PBEsol on r²SCAN+rVV10 geometries gives rutile TiO2 with 1 O replaced by N and 1 by F in a supercell of 8 formula units (minimum-energy configuration among those examined, no residual stress, sp. gr. Cm, rutile parent-cell axes (a ≤ b)) (remark: not checked against measurements) an average Born effective charge of N along the a axis of -3.52 e, a mean Born effective charge Z*bb of N of -3.52 e, a Born effective charge along c averaged over all N ions of -3.88 e, an average Born effective charge of F along the a axis of -1.73 e, a mean Born effective charge Z*bb of F of -1.73 e and a Born effective charge along c averaged over all F ions of -2.05 e.